Y6GaAs2, (10-10) film, about 14 Å thick (on the ordered crystal's own axes), with La for the outermost Y / HSE12s / computed band gap: 0.0 eV
Hf1 Te1 [P-6m2] / rev-vdW-DF2 / computed band gap: 0.0 eV
Cu1 In1 [I4/m] / HSE06 / computed band gap: 0.0 eV
Cs2Li3I5 [C2/m], (010) surface, 7.0 Å film / HSE06 / computed band gap: 4.4 eV
In3 La4 [R-3], (10-10) facet, t_film = 8.4 Å / PBEsol / computed band gap: 0.0 eV
Cl3 Rb1 [P-1] / HSE12s (remark: doubtful: differences from other cells or methods may come from unequal k-meshes, smearings or other settings) / computed band gap: 3.6 eV
Co5 Fe1 [P-62m], (10-10) facet, t_film = 7.4 Å / r2SCAN / computed band gap: 0.0 eV
Co3 Ni1 [P6_3/mmc], (0001) facet, t_film = 7.9 Å / r2SCAN / computed band gap: 0.0 eV
Na2HOBr [P21/m], (010) surface, 7.4 Å film / HSE06 / computed band gap: 5.1 eV
Y6Au5Sn [Cmmm] / LDA / computed band gap: 0.0 eV
B3 Os2 [P6_3/mmc], (10-10) facet, t_film = 7.6 Å / HSE06 / computed band gap: 0.0 eV
Al1 Zn4 [C2/m] / r2SCAN / computed band gap: 0.0 eV
Br3 Cs3 Cu1 Fr1 [Amm2] / HSE06 / computed band gap: 2.6 eV
Ca2 Pd3 Sb2 [C2/m], (100) facet, t_film = 9.9 Å / r2SCAN / computed band gap: 0.0 eV
Rh1 Zn8 [I4/mmm] / r2SCAN / computed band gap: 0.0 eV
Ge2 Te3 [P-31m], 2D sheet, 4-layer stack / MS0 / computed band gap: 0.0 eV
Ga3 Pd1 Sc4 [P4/mmm], (110) facet, t_film = 4.7 Å / HSE12 / computed band gap: 0.0 eV
Ba1 Mn1 O6 Pt1 [P312] / HSE06 / computed band gap: 1.0 eV
Ca2 O4 Zr1 [Pbam], (010) facet, t_film = 4.9 Å / HSEsol / computed band gap: 4.6 eV
LiNbO3-type lithium metatantalate / r2SCAN50 / computed band gap: 8.8 eV; vs expt.: band gap 4.8 eV
Br1 Rh1 Te1 [C2/m], 2D sheet, 2-layer stack / HISS+SOC / computed band gap: 2.1 eV
Cu3AgMo2Te8 [F222] / r2SCANh / computed band gap: 0.7 eV
Mg1 Pt2 Si2 Y1 [P-3m1], (11-20) facet, t_film = 4.2 Å / HSE06 / computed band gap: 0.0 eV
O3 Pd1 Sr1 [Cmcm] / DD-r2SCANH / computed band gap: 1.7 eV